Calculated properties

Calculations on Co3Fe3Ge2LiSi2 (R3m, No. 160) with WC (remark: doubtful: it includes the strain energy of another functional's geometry) yield an alloy formation enthalpy from the R3m parent compounds LiCo3Fe3Ge4 and LiCo3Fe3Si4 of 7.333 meV/atom.